First-principles data

According to TPSS, BaPd2BiAs (space group No. 99) (remark: doubtful: it includes the strain energy of another functional's geometry) has a ΔE_mix vs. P4/mmm BaPd2As2 and P4/mmm BaPd2Bi2 of -3.694 meV atom⁻¹.